r²SCAN+rVV10 predicts that a free-standing (112) film of 8 cation layers cut from tetragonal (P42/nmc) ZrO2 (indexed on a 3.6 × 3.6 × 5.2 Å cell, with 1 H2O taken up on each face per 37 Å² cell) (remark: not checked against measurements; it may have no barrier to the lower form; sensitive to the arrangement of H; only metastable; the k-mesh can miss a band edge) has a bulk-referenced electron affinity (average of the two surfaces) of 3.09 eV.

one-shot HSE06 on r²SCAN+rVV10 orbitals and geometries gives an unsupported c-HfO₂(111) film (P4̄3m, 5 cation layers) (at -4.5% biaxial strain, bare, held to its symmetry) (remark: not checked against measurements; keeps its phase only while its symmetry is held; the k-mesh can miss a band edge) an electron affinity from the bulk CBM at the positive polar surface of 2.53 eV and an electron affinity of the P− face measured from the bulk EC of 2.16 eV.

r²SCAN+rVV10 predicts that an unsupported 6-cation-layer Hf₀.₅Zr₀.₅O₂ (100) slab cleaved from the antipolar Pbca phase (indexed on a 10.0 × 5.2 × 5.1 Å cell, Hf and Zr in alternate planes, at -1.5% biaxial strain, bare) (remark: not checked against measurements; the k-mesh can miss a band edge) has an electron affinity χ referenced to the bulk CBM on the side with the higher vacuum level of 3.51 eV and an EA (bulk band edge, lower-vacuum-level surface) of 3.19 eV.

r²SCAN+rVV10 gives a free-standing brookite TiO₂(100) slab with 6 cation layers (indexed on a 9.2 × 5.4 × 5.1 Å cell, with 1 × (O replaced by NH) on each face per 28 Å² cell) (remark: not checked against measurements; sensitive to the arrangement of H; the k-mesh can miss a band edge) a bulk-referenced electron affinity (average of the two surfaces) of 4.24 eV.